Simulation summary

* Ga2SeS, point defect N_S in a sheet, sublattice concentration 1/8: DFT-PBEsol E_vac − E_VBM 5.67 eV
* LaYS3 (lanthanum yttrium sulfide) [P2_1/m, monoclinic], (110) slab, film thickness 10.6 Å: DFT-HSE06 E_vac − E_VBM 6.48 eV
* Mg2Pb2SnS5 (magnesium lead tin sulfide) [R-3m, rhombohedral], (11-20) slab, film thickness 5.9 Å: TASK E_vac − E_VBM 3.93 eV
* Zn2ZrF8 (zinc zirconium fluoride) [C2/m, monoclinic], (001) slab, film thickness 8.5 Å: DFT-HSE06 E_vac − E_VBM 9.86 eV